First-principles data

HSE06 on r²SCAN geometries run on Si (Fd-3m) doped with 1.56 at.% substitutional Be (7.7×10²⁰ cm⁻³), neutral dopants on a regular lattice, r2SCAN cell of the dopant-free crystal, SOC off (remark: not checked against measurements) finished: number of free holes per dopant = 2, calculated band gap of the undoped host = 1.142 eV
HSE06 on r²SCAN+rVV10 geometries run on 2H-WS2 (P63/mmc) with Sb on 2.08% of the S sites (7.7×10²⁰ cm⁻³), bulk layered crystal, periodic array of neutral dopants, at the undoped r2SCAN+rVV10 lattice, no spin-orbit coupling (remark: not checked against measurements) finished: number of free holes per dopant = 1, calculated band gap of the undoped host = 1.576 eV
LAK on r²SCAN geometries run on Mg-doped AlAs (F-43m, 6.8×10²⁰ cm⁻³, 3.12% of Al sites substituted), neutral dopants on a regular lattice, r2SCAN cell of the dopant-free crystal, SOC off (remark: not checked against measurements) finished: number of free holes per dopant = 1
r2SCAN meta-GGA run on Mg-doped InSb (F-43m, 4.5×10²⁰ cm⁻³, 3.12% of In sites substituted), periodic impurity array (q = 0), undoped r2SCAN+rVV10 latt. params., w/o SOC (remark: not checked against measurements) finished: number of free holes per dopant = 1
r2SCAN meta-GGA run on Zn-substituted GaSb (F-43m, Ga-site dopant fraction 6.25%, dopant concentration 1.1×10²¹ cm⁻³), periodic impurity array (q = 0), undoped r2SCAN+rVV10 latt. params., w/o SOC (remark: not checked against measurements) finished: number of free holes per dopant = 1
r2SCAN meta-GGA run on Sb-substituted ZnTe (F-43m, Te-site dopant fraction 6.25%, dopant concentration 1.1×10²¹ cm⁻³), periodic impurity array (q = 0), undoped r2SCAN+rVV10 latt. params., w/o SOC (remark: not checked against measurements) finished: number of free holes per dopant = 1
LAK on r²SCAN geometries run on Li-doped CdTe (F-43m, 4.5×10²⁰ cm⁻³, 3.12% of Cd sites substituted), periodic impurity array (q = 0), undoped r2SCAN+rVV10 latt. params., w/o SOC (remark: not checked against measurements) finished: number of free holes per dopant = 1